1. ordered InSe0.5S0.5 (space group R3m): optB88-vdW (remark: doubtful: the gap is so narrow that the bands may be inverted) electron band mass 0.08 mₑ
2. Sb2Te3 (space group Pnma), +2% equibiaxial strain in (100): DFT-LDA (remark: doubtful) electron band mass 0.10 mₑ
3. MoS6W2, freestanding sheet: GGA-PBEsol electron band mass 0.40 mₑ
4. BaCaO6Ti2 (space group P4/mmm), at 8 GPa: GGA-PBEsol electron band mass 0.53 mₑ
5. ordered CdS0.5Se0.5 (space group R3m): GGA-PBEsol electron band mass 0.07 mₑ
6. m-HfO2: GGA-PBEsol electron band mass 1.41 mₑ
7. Cd6SeSTe4 (space group P3), -2.4% uniaxial strain along [1-100]: GGA-PBE electron band mass 0.06 mₑ
8. AuKNa2O2 (space group I4mm): PBE+D3(BJ) (remark: doubtful) electron band mass 1.00 mₑ
9. HfPtS2Se2 (space group P3m1): PBE+D3(BJ) (remark: doubtful: the gap is so narrow that the bands may be inverted) electron band mass 0.50 mₑ
10. Al3O8ScZn2 (space group R-3m): mBJ electron band mass 0.47 mₑ
11. Sn4S7Se (space group R3m): GGA-PBEsol electron band mass 0.38 mₑ
12. ZrSiO4 (space group F-43m): GGA-PBEsol electron band mass 0.67 mₑ
13. Cd3SeTe2 (space group Imm2), -0.75% biaxial strain in the (010) plane: GGA-PBEsol electron band mass 0.05 mₑ
14. GaN (space group P63/mmc): r²SCAN+rVV10 electron band mass 0.20 mₑ; vs lab value: GaN (wurtzite, P63mc): electron mass 0.2 m_e (at band edge)
15. KNaNbO6Sb (space group F-43m), -1.5% equibiaxial strain in (110): GGA-PBEsol (remark: doubtful) electron band mass 0.35 mₑ
16. HfO6Pb2Sn (space group P4/mmm): GGA-PBEsol electron band mass 0.28 mₑ